According to r²SCAN, intermetallic TaTiRu₂ (space group P4/mmm) has an energy of mixing ΔE_mix (reference states: TiRu and TaRu, both in space group Pm3̄m) of -26.11 meV/atom and a DOS near EF (about ±0.4 eV) of 1.049 states/eV per atom.